DFT results

- Heusler InPd2Y: r2SCAN+rVV10 formation energy -0.87 eV/atom
- YLiO2 (space group P4/nmm): AFQMC on cohesion (against r2SCAN) correction by AFQMC to the cohesive energy 0.04 eV per atom
- Na3Sn (space group I4/mmm): DFT-r2SCAN formation energy -0.19 eV/atom
- ZrHfSb (space group I4/mmm): DFT-r2SCAN density 9.71 g/cm³, energy above competing phases -5 meV/atom, cohesive energy 5.52 eV/atom, states at Fermi level 0.57 per eV per atom
- Mn3YCa2O9 (space group Pnma): r2SCAN+U formation energy -2.73 eV/atom
- rock salt ThC: DFT-r2SCAN volume 19.3 Å³/atom
- Ba4Bi2O9 (space group P-1): DFT-HSE06 theoretical band gap 2.24 eV
- TiV3 (space group P4/nmm): revTPSS theoretical band gap 0.00 eV
- half-Heusler TiCoSb (space group F-43m), (100) surface, no spin: DFT-r2SCAN surface energy 2.14 J/m2
- MoTi4C5 (space group R-3m): PBEsol+DMFT at 600 K with a fixed double counting magnetic ions' share of the states at the poorer edge of the gap by DMFT, taken as 0 if there is no gap or a wide band sets it 0.00 %
- Ba2ZnP2O8 (space group C2/m), (001) face: DFT-r2SCAN ionization potential 5.90 eV
- InLuBa2O5 (space group Ima2), without spin polarization: r2SCAN+U density 6.80 g/cm³
- Au5Cu2 (space group C2/c), (010) face: DFT-r2SCAN (remark: perhaps lowered by a distortion) surface energy 0.95 J/m2
- Sc3CO2 (space group C2/m): DFT-r2SCAN shear modulus 133 GPa, Young's modulus 321 GPa
- Co7Si (space group Fm-3m): DFT-r2SCAN magnetic moment 1.44 μB/atom
- BaTe3 (space group P-421m): DFT-r2SCAN bulk modulus 26 GPa
- ZrGdF7 (space group P21), (001) face: r2SCAN+rVV10 ionization potential 10.37 eV
- Cs2N3Cl (space group P4/mbm): r2SCAN+rVV10 formation energy -0.95 eV/atom
- Nb14TaHf (space group Cmmm): DFT-r2SCAN shear modulus 25 GPa, Young's modulus 71 GPa
- AgBaSeF (space group P4/nmm): DFT-HSE06 theoretical band gap 2.27 eV
- AuLiS (space group Fddd), (001) face: DFT-r2SCAN (remark: perhaps lowered by a distortion) surface energy 0.52 J/m2
- InY3N (space group Pm-3m): DFT-r2SCAN shear modulus 70 GPa, Young's modulus 167 GPa
- CdBeGe2P4 (space group I-4): DFT-r2SCAN magnetic moment 0.00 μB/atom
- In2Ra3O5F2 (space group I4/mmm): DFT-r2SCAN shear modulus 36 GPa, Young's modulus 95 GPa